DFT results

- a shorted capacitor of wurtzite Al0.67Sc0.33N (0001) between Re(0001) electrodes, 8 cation planes thick, ordered alloy with zigzag chains of the rarer cation, hcp Re strained to fit the film, abrupt single-domain model: self-consistent HSE06 on r2SCAN+rVV10 geometries (remark: not checked against measurements; a hybrid is unreliable in the metal) internal electric field along the film normal (positive along the polarization) 0.1 MV/cm
- tetragonal P42/nmc ZrO₂ (100) film sandwiched between W(110) electrodes under short-circuit conditions, 8 cation planes thick, clamped to the polar phase's lattice, pseudocubic indices, fourfold axis in the plane along the polar phase's long axis, bcc W strained to fit the film, abrupt single-domain model: LDA on r2SCAN+rVV10 geometries (remark: not checked against measurements) out-of-plane E-field magnitude inside the film 0.3 MV/cm
- ferroelectric Pca2_1 Hf₀.₅Zr₀.₅O₂(001) film sandwiched between Mo(110) electrodes under short-circuit conditions, 8 cation planes thick, ordered alloy, bcc Mo strained to fit the film, abrupt single-domain model, polarization counted from cubic fluorite, with 1/2 O removed and 1/2 F added for each outermost cation at its top interface, polarized toward the top interface: PBEsol on r2SCAN+rVV10 geometries (remark: not checked against measurements) internal electric field along the film normal (positive along the polarization) -0.8 MV/cm
- short-circuited capacitor of tetragonal P4mm BaTiO₃(001) with TiN(001) electrodes, 16 cation planes thick, ending in TiO2 below and BaO above, rock-salt TiN strained to fit the film, abrupt single-domain model, polarized away from the top interface: PBEsol on r2SCAN+rVV10 geometries (remark: not checked against measurements; the electrode is strained by up to 6.1%; carriers spilled into the film in r2SCAN+rVV10, so barriers and fields reflect a pinned band edge, not the interface; rough, as the potential in the film isn't linear) internal electric field along the film normal (positive along the polarization) 1.4 MV/cm
- shorted MIM capacitor with a wurtzite AlN(0001) dielectric and Mo(111) electrodes, single-domain slab with 8 cation planes, bcc molybdenum strained to fit it, atomically abrupt interfaces: PBEsol on r2SCAN+rVV10 geometries (remark: not checked against measurements; an electrode reconstructed) internal electric field along the film normal (positive along the polarization) -0.1 MV/cm
- tetragonal (P4mm) BaTiO₃(001) sandwiched between short-circuited Au(001) electrodes, 17 cation planes thick, ending in BaO, fcc Au strained to fit the film, abrupt single-domain model: LDA on r2SCAN+rVV10 geometries (remark: not checked against measurements) internal electric field along the film normal (positive along the polarization) -1.4 MV/cm
- monoclinic P21/c Hf₀.₅Zr₀.₅O₂ (001) film sandwiched between short-circuited W(110) electrodes, 8 cation planes thick, ordered alloy, clamped to the polar phase's lattice, twofold axis a along the polar phase's long axis, bcc W strained to fit the film, abrupt single-domain model: LDA on r2SCAN+rVV10 geometries (remark: not checked against measurements) out-of-plane E-field magnitude inside the film 0.0 MV/cm
- metal-ferroelectric-metal stack of (111)-oriented Pca2_1 ZrO₂ and Rh(111) electrodes at zero bias, single-domain film of 6 cation layers, sharp interfaces, fcc Rh electrodes strained to the film lattice, P relative to cubic fluorite: PBEsol on r2SCAN+rVV10 geometries (remark: not checked against measurements) internal electric field along the film normal (positive along the polarization) 0.7 MV/cm
- ferroelectric Pca2_1 Hf₀.₅Zr₀.₅O₂(111) film sandwiched between Ru(0001) electrodes under short-circuit conditions, cation-ordered monodomain film of 6 cation layers, hcp Ru strained to the film lattice, sharp interfaces, P relative to cubic fluorite, top interface with 1/2 excess N per terminal cation, P toward the top electrode: RPBE on r2SCAN+rVV10 geometries (remark: not checked against measurements) internal electric field along the film normal (positive along the polarization) 1.8 MV/cm
- (001)-oriented polar orthorhombic HfO₂ (space group Pca2_1) between short-circuited tungsten-terminated WN(0001) electrodes, single-domain film of 8 cation layers, sharp interfaces, WN (NiAs structure) strained to the film lattice, P relative to cubic fluorite: r2SCAN+rVV10 (remark: not checked against measurements; the electrode is strained by up to 6.7%) internal electric field along the film normal (positive along the polarization) 2.3 MV/cm
- shorted MIM capacitor with a wurtzite Al₀.₆₇Sc₀.₃₃N(0001) dielectric and Ta(111) electrodes, 8 cation planes thick, ordered alloy with zigzag chains of the rarer cation, bcc Ta strained to fit the film, single domain: RPBE on r2SCAN+rVV10 geometries (remark: not checked against measurements; the electrode is strained by up to 5.3%; an electrode reconstructed; an interface reacted) internal electric field along the film normal (positive along the polarization) -2.6 MV/cm
- a shorted capacitor of tetragonal (P4mm) KNbO3 (001) between Ir(001) electrodes, 17 cation planes thick, ending in KO, fcc Ir strained to fit the film, abrupt single-domain model: LDA on r2SCAN+rVV10 geometries (remark: not checked against measurements; carriers spilled into the film in r2SCAN+rVV10, so barriers and fields reflect a pinned band edge, not the interface) internal electric field along the film normal (positive along the polarization) -1.5 MV/cm
- a shorted capacitor of polar (Pca21) ZrO2 (001) between V(110) electrodes, 8 cation planes thick, bcc V strained to fit the film, abrupt single-domain model, polarization counted from cubic fluorite: PBEsol on r2SCAN+rVV10 geometries (remark: not checked against measurements; a band edge is near the Fermi level in r2SCAN+rVV10, so carriers may spill into the film) internal electric field along the film normal (positive along the polarization) -2.8 MV/cm
- SrRuO₃/t-PbTiO₃ (P4mm)/SrRuO₃ (001) junction with SrO-terminated electrodes at zero bias (short circuit), 17 cation planes thick, ending in TiO2, cubic perovskite SrRuO3 strained to fit the film, abrupt single-domain model, with Zr in place of all the outermost cations at its top interface, polarized toward the top interface: RPBE on r2SCAN+rVV10 geometries (remark: not checked against measurements; sensitive to spin; a band edge is near the Fermi level in r2SCAN+rVV10, so carriers may spill into the film) internal electric field along the film normal (positive along the polarization) -4.3 MV/cm
- (001)-oriented polar orthorhombic Hf₀.₅Zr₀.₅O₂ (space group Pca2_1) between short-circuited titanium-terminated TiN(111) electrodes, 8 cation layers thick, ordered alloy, rock-salt TiN strained to match the film, abrupt interfaces, single domain, polarization referenced to cubic fluorite, 1/2 extra O per outermost cation at the top interface, polarization pointing toward that interface: TASK on r2SCAN+rVV10 geometries (remark: not checked against measurements) internal electric field along the film normal (positive along the polarization) -3.5 MV/cm
- wurtzite-phase GaN (0001) layer between two grounded Si-terminated NiSi₂ (111) contacts, t = 8 cation planes, NiSi₂ (C1, fluorite) strained to film, abrupt, single-domain: PBEsol on r2SCAN+rVV10 geometries (remark: not checked against measurements; carriers spilled into the film in r2SCAN+rVV10, so barriers and fields reflect a pinned band edge, not the interface) internal electric field along the film normal (positive along the polarization) 5.4 MV/cm
- (001)-oriented polar orthorhombic Hf₀.₅Zr₀.₅O₂ (space group Pca2_1) between short-circuited tantalum-terminated TaN(111) electrodes, single-domain ordered-alloy slab with 6 cation planes, rock-salt-structured TaN strained to match it, abrupt contacts, P = 0 for cubic fluorite: PBEsol on r2SCAN+rVV10 geometries (remark: not checked against measurements; the film is so thin that its interfaces distort its middle; an electrode reconstructed) internal electric field along the film normal (positive along the polarization) 4.2 MV/cm
- tetragonal (P4mm) BaTiO₃(001) sandwiched between short-circuited Pt(001) electrodes, 9 cation planes thick, ending in TiO2, fcc Pt strained to fit the film, abrupt single-domain model, polarity named as it started: PBEsol on r2SCAN+rVV10 geometries (remark: not checked against measurements; the film is so thin that its interfaces distort its middle; the film lost most of its polarization as it relaxed; carriers spilled into the film in r2SCAN+rVV10, so barriers and fields reflect a pinned band edge, not the interface) internal electric field along the film normal (positive along the polarization) -0.3 MV/cm
- shorted MIM capacitor with a wurtzite Al₀.₆₇Sc₀.₃₃N(0001) dielectric and Mo(110) electrodes, 8 cation planes thick, ordered alloy with zigzag chains of the rarer cation, bcc Mo strained to fit the film, abrupt single-domain model, with 2/3 N added for each outermost cation at its top interface, polarized away from the top interface: PBEsol on r2SCAN+rVV10 geometries (remark: not checked against measurements; an electrode reconstructed) internal electric field along the film normal (positive along the polarization) -2.1 MV/cm
- wurtzite-type AlN(0001) layer contacted on both sides by grounded RhAl(110) electrodes, idealized single-domain stack with sharp interfaces, film of 8 cation planes, its in-plane lattice imposed on RhAl (CsCl prototype): r2SCAN+rVV10 (remark: not checked against measurements; the electrode is strained by up to 6.4%; sensitive to the k-mesh) internal electric field along the film normal (positive along the polarization) -0.8 MV/cm
- shorted MIM capacitor with a wurtzite Al₀.₆₇Sc₀.₃₃N(0001) dielectric and Pt(110) electrodes, single-domain film of 8 cation layers, minority cations ordered in zigzag chains, sharp interfaces, fcc Pt electrodes strained to the film lattice: LDA on r2SCAN+rVV10 geometries (remark: not checked against measurements; the electrode is strained by up to 6.5%) internal electric field along the film normal (positive along the polarization) -0.9 MV/cm
- a shorted capacitor of wurtzite Al0.67Sc0.33N (0001) between Al(111) electrodes, 8 cation planes thick, ordered alloy with zigzag chains of the rarer cation, fcc Al strained to fit the film, abrupt single-domain model, with 1/3 H added for each outermost cation at its top interface, polarized toward the top interface: TASK on r2SCAN+rVV10 geometries (remark: not checked against measurements; an electrode reconstructed) internal electric field along the film normal (positive along the polarization) 0.6 MV/cm
- short-circuited CoSi₂(001)/Hf₀.₅Zr₀.₅O₂(001)/CoSi₂(001) capacitor with a ferroelectric Pca2_1 film and Co-terminated electrodes, single-domain ordered alloy with 8 cation layers, abrupt contacts to fluorite-type CoSi₂ strained to the film's lattice, zero of polarization at cubic fluorite: RPBE on r2SCAN+rVV10 geometries (remark: not checked against measurements; the electrode is strained by up to 5.1%) internal electric field along the film normal (positive along the polarization) 6.3 MV/cm
- wurtzite-phase AlN (0001) layer between two grounded Co-terminated CoSi₂ (001) contacts, t = 8 cation planes, CoSi₂ (C1, fluorite) strained to film, abrupt, single-domain: PBEsol on r2SCAN+rVV10 geometries (remark: not checked against measurements; an electrode reconstructed) internal electric field along the film normal (positive along the polarization) -7.3 MV/cm
- tetragonal (P4mm) PbTiO₃(001) sandwiched between short-circuited Pt(001) electrodes, 16 cation planes thick, ending in TiO2 below and PbO above, fcc Pt strained to fit the film, abrupt single-domain model, polarized toward the top interface: RPBE on r2SCAN+rVV10 geometries (remark: not checked against measurements) internal electric field along the film normal (positive along the polarization) -0.2 MV/cm
- a shorted capacitor of tetragonal (P4mm) PbTiO3 (001) between SrO-ended SrNbO3(001) electrodes, 17 cation planes thick, ending in TiO2, cubic perovskite SrNbO3 strained to fit the film, abrupt single-domain model: PBEsol on r2SCAN+rVV10 geometries (remark: not checked against measurements; sensitive to the k-mesh; carriers spilled into the film in r2SCAN+rVV10, so barriers and fields reflect a pinned band edge, not the interface) internal electric field along the film normal (positive along the polarization) -1.6 MV/cm
- (001)-oriented polar orthorhombic ZrO₂ (space group Pca2_1) between short-circuited tungsten-terminated WN(0001) electrodes, single-domain film of 8 cation layers, sharp interfaces, WN (NiAs structure) strained to the film lattice, P relative to cubic fluorite: PBEsol in Quantum ESPRESSO on r2SCAN+rVV10 geometries (remark: not checked against measurements; the electrode is strained by up to 6.8%) internal electric field along the film normal (positive along the polarization) -0.1 MV/cm
- SrNbO₃/t-PbZr₀.₅Ti₀.₅O₃ (P4mm)/SrNbO₃ (001) junction with SrO-terminated electrodes at zero bias (short circuit), 17 cation planes thick, ending in (Zr,Ti)O2, ordered alloy, cubic perovskite SrNbO3 strained to fit the film, abrupt single-domain model: TASK on r2SCAN+rVV10 geometries (remark: not checked against measurements; sensitive to the k-mesh; carriers spilled into the film in r2SCAN+rVV10, so barriers and fields reflect a pinned band edge, not the interface) internal electric field along the film normal (positive along the polarization) -3.0 MV/cm
- shorted MIM capacitor with a wurtzite AlN(0001) dielectric and W(110) electrodes, single-domain slab with 8 cation planes, bcc tungsten strained to fit it, atomically abrupt interfaces: RPBE on r2SCAN+rVV10 geometries (remark: not checked against measurements) internal electric field along the film normal (positive along the polarization) 4.8 MV/cm
- slab of hexagonal wurtzite AlN(0001) in contact on both sides with the Ti-terminated surface of short-circuited TiB₂(0001) electrodes, idealized single-domain stack with sharp interfaces, film of 8 cation planes, its in-plane lattice imposed on TiB₂ (AlB₂ prototype): r2SCAN+rVV10 (remark: not checked against measurements) internal electric field along the film normal (positive along the polarization) 11.2 MV/cm
- a shorted capacitor of tetragonal (P4mm) BaTiO3 (001) between Co-ended CoAl(001) electrodes, 17 cation planes thick, ending in BaO, CsCl-type CoAl strained to fit the film, abrupt single-domain model: r2SCAN+rVV10 (remark: not checked against measurements; sensitive to spin; carriers spilled into the film in r2SCAN+rVV10, so barriers and fields reflect a pinned band edge, not the interface) internal electric field along the film normal (positive along the polarization) -2.4 MV/cm
- shorted MIM capacitor with a wurtzite AlN(0001) dielectric and Pt(001) electrodes, single-domain film of 8 cation layers, abrupt interfaces, fcc-Pt coherently strained to the film: PBEsol on r2SCAN+rVV10 geometries (remark: not checked against measurements) internal electric field along the film normal (positive along the polarization) 0.8 MV/cm